- InTe in P$\bar{6}$m2, #187, +1.5% biaxial strain in the (0001) plane: DFT (r2SCAN) m$_{e}$* 0.06 m_e [lab value: unstrained InTe (tetragonal, I4/mcm): electron mass = 0.09 m_e]